Simulation summary

Rb4Li4Te3Se (space group I4mm, #107); hybrid DFT (HSE06); calculated energy gap 3.1 eV
WAg2 (space group Immm); PBEsol+SOC; calculated energy gap 0.0 eV
SiC2N4 (space group Pn-3m, #224), pressure: 4 GPa; TPSSh; calculated energy gap 5.3 eV
AgCu2SbSe4 (space group I-42m, #121); DFT (r2SCAN); calculated energy gap 0.0 eV
NbF4 (space group I4/mmm), -2% uniaxial strain along [100]; rVV10; calculated energy gap 0.0 eV
SrSnS3 (space group Pnma, #62), in the CaSnS3 lattice; vdW-DF2; calculated energy gap 0.7 eV
Cu3TaS2Te2 (space group Cmm2, #35), +3% strain along [010], no Poisson relaxation; HISS+SOC; calculated energy gap 2.0 eV
MgRuAl (space group Pmmm, #47); WC; calculated energy gap 0.0 eV
NaLiGeF6 (space group P312, #149); B3LYP+SOC; calculated energy gap 9.0 eV
H5NI2 (space group Imm2, #44); PBEsol+D3(BJ); calculated energy gap 3.5 eV
WRuCoNi (space group Pmmm, #47), biaxially strained by +2% in the (001) plane; hybrid DFT (HSE06); calculated energy gap 0.0 eV
Cd3SnSeTe3 (space group P4/mmm, #123); hybrid DFT (HSE06); calculated energy gap 0.0 eV
NbRhNi (space group P63/mmc); hybrid DFT (HSE06); calculated energy gap 0.0 eV
Ga2AlIn2Sb5 (space group R3m, #160); DFT (r2SCAN) (remark: doubtful: the gap is so narrow that the bands may be crossed or inverted); calculated energy gap 0.1 eV
VNi (space group Cmmm, #65), in the VRh lattice; HISS; calculated energy gap 0.0 eV
ScZr4Cd (space group Cmmm, #65); DFT (PBEsol); calculated energy gap 0.0 eV